Simulation summary

crystal	symmetry	theory	remark	ratio of bulk to shear moduli (K/G)	longitudinal speed of sound [km/s]	v_t [km/s]	mean acoustic wave velocity [km/s]	T_Debye [K]	κ_L,min [W/(m·K)]
Y₃Ag₂	I4/mmm, No. 139	r2SCAN	metallic, and in good metals electrons carry most of the heat	1.92	4.10	2.27	2.53	255	0.55
ScAg₈Al₄	I4/mmm, No. 139	r2SCAN	metallic, and in good metals electrons carry most of the heat	2.68	4.50	2.25	2.52	291	0.75
Ti₄MnN₂	Cmcm, No. 63	r2SCAN	metallic, and in good metals electrons carry most of the heat	1.33	8.01	4.91	5.42	705	1.9
Ba₃PtAs₄	Immm, No. 71	r²SCAN+rVV10	-	2.30	3.62	1.90	2.12	204	0.43
La8IrAl2	C2/m	r2SCAN	metallic, and in good metals electrons carry most of the heat	2.72	3.08	1.53	1.72	163	0.35
Ca₃YTi₄O₁₂	Pm, No. 6	r²SCAN+U	metallic, and in good metals electrons carry most of the heat	1.95	8.51	4.70	5.23	696	2.0
Nb₂VSn	Ama2, No. 40	r2SCAN	metallic, and in good metals electrons carry most of the heat	3.02	5.16	2.48	2.78	318	0.83
Y2NiSn2	C2/m	r2SCAN	metallic, and in good metals electrons carry most of the heat	1.95	4.57	2.52	2.81	293	0.66
CoFeAlO₄	P4₁22, No. 91	r²SCAN+U	-	2.30	8.02	4.21	4.71	647	2.0
SmRhO₃	Pnma, No. 62	r2SCAN	-	2.75	6.01	2.97	3.33	435	1.3
magnesium thiogallate	I4̄, No. 82	r2SCAN	-	1.83	4.94	2.78	3.09	327	0.74
LaPd₆Ge₄	P6̄m2, No. 187	r2SCAN	metallic, and in good metals electrons carry most of the heat	3.50	4.59	2.09	2.35	274	0.74